| crystal | case | theory | remark | substitutional-solute segregation energy to the TiSi2 fracture surface from bulk TiSi2 (negative for favorable segregation) [eV] |
|---|---|---|---|---|
| S substituting for Si at the coincidence interface of C54 TiSi2(001) with Ta-terminated WC-type TaN(0001) | solute coverage of one atom per 1.38 nm², surface unit cells matched 7:19, relative rotation 4.2°, -1.2% and -1.8% strain on TaN, a < b < c setting | r2SCAN meta-GGA | not checked against measurements; an idealized interface, with no sites tried inside the TaN; the host has moments that may be an artifact; the conductor would break within itself first | -1.80 |